Crystal; Space group; Functional; Cell volume per atom [Å³/atom]
CaMnBr5Cl; P1; r²SCAN+rVV10; 29.1
NaGaIn₂F₆; R3̄m; LDA; 13.9
ditantalum silicide (Ta₂Si); I4/mcm; PBEsol; 15.8
Zr₂MgAl; Pmmm; SCAN; 20.5
Sr3In2O5Se; P4/mmm; PBEsol; 17.2
CdHgZnSe3; P3m1; PBEsol; 26.4
GaAl₂N₂Sb; Cm; r2SCAN; 14.8
Mo₄Rh₃Pt; Cmm2; PET-OMat-S (machine-learned potential); 14.9